Ga dangling bond (backed by three N) with Si in place of the Ga near the interface of HfO2 on GaN(0001), 0.7 Å from the HfO₂/Ga-face GaN(0001) interface (interface 1), on the GaN side
functional: r2SCAN meta-GGA
remark: one site in one model; not checked against measurements
passivation reaction energy (negative if exothermic) exchanging atoms with Si and α-Ga (Fermi level at mid-gap of GaN): -0.29 eV